DFT results

crystal & space group & system & theory & formation energy [eV] \\
\hline
CaSiN2 & I-42d & neutral N vacancy, N-rich & r²SCAN & 5.06 \\
GaNiTa & No. 62 & neutral Ni monovacancy, nickel chemical potential at its upper limit & r²SCAN & 1.80 \\
Ga$_{2}$Ni & No. 25 & neutral Ni monovacancy, nickel chemical potential at its upper limit & r²SCAN & 0.50 \\
Bi$_{4}$Sn$_{2}$Pt$_{3}$Rh$_{3}$ & No. 164 & neutral Pt monovacancy, platinum chemical potential at its upper limit & r²SCAN+rVV10 & 0.96 \\
Lu5Co6Ni5 & Imm2 & neutral Ni vacancy, Ni-rich & r²SCAN & 0.13 \\
EuZrSi2O7 & C2 & neutral O vacancy, O-rich & r²SCAN & 6.03 \\
C15 Pt$_{2}$La & - & neutral La monovacancy, lanthanum chemical potential at its upper limit & r²SCAN & 1.13 \\
K3Sr16Sm5SbAsS22 & Cm & neutral S vacancy, S-rich & r²SCAN+rVV10 & 5.19 \\
scheelite-type BaWO4 & I41/a & neutral O vacancy, O-rich & r²SCAN & 5.53 \\
Re$_{2}$W$_{3}$C$_{4}$ & No. 194 & neutral C monovacancy, carbon chemical potential at its upper limit & r²SCAN & 2.16 \\
Y$_{2}$KPS$_{2}$ & No. 164 & neutral S monovacancy, sulfur chemical potential at its upper limit & r²SCAN & 4.64 \\
Cd$_{9}$Hg$_{11}$Te$_{4}$S$_{16}$ & No. 81 & neutral Cd monovacancy, cadmium chemical potential at its upper limit & r²SCAN+rVV10 & 3.11 \\
ScGeTe3 & P21/m & neutral Ge vacancy, Ge-rich & r²SCAN+rVV10 & 1.58 \\
Ca$_{4}$SiTe$_{2}$ & No. 122 & neutral Te monovacancy, tellurium chemical potential at its upper limit & r²SCAN & 4.24 \\
VHfO$_{3}$ & No. 148 & neutral vanadium monovacancy, vanadium chemical potential at its upper limit & r²SCAN+U & 1.97 \\
calcium indate & No. 227 & neutral O monovacancy, oxygen chemical potential at its upper limit & r²SCAN & 4.78 \\
LaCa$_{3}$AsSe$_{3}$ & No. 217 & neutral Se monovacancy, selenium chemical potential at its upper limit & r²SCAN+rVV10 & 4.99 \\
AlFe$_{4}$Si$_{3}$ & No. 123 & neutral Fe monovacancy, iron chemical potential at its upper limit & r²SCAN & 1.28 \\
Ru4Ta5O18 & P42/mnm & neutral O vacancy, O-rich & r²SCAN & 4.50 \\
potassium trimolybdate & No. 15 & neutral O monovacancy, oxygen chemical potential at its upper limit & r²SCAN & 3.43 \\
GaPtTa & No. 216 & neutral Ga monovacancy, gallium chemical potential at its upper limit & r²SCAN & 4.54 \\
AlIn$_{2}$AgSb$_{2}$Te$_{2}$ & No. 115 & neutral In monovacancy, indium chemical potential at its upper limit & r²SCAN+rVV10 & 2.26 \\
SnHgCu$_{2}$Te$_{3}$S & No. 8 & neutral Cu monovacancy, copper chemical potential at its upper limit & r²SCAN+rVV10 & 0.37 \\
Hf4SbO6(AsO4)3 & Cm & neutral O vacancy, O-rich & r²SCAN & 1.36 \\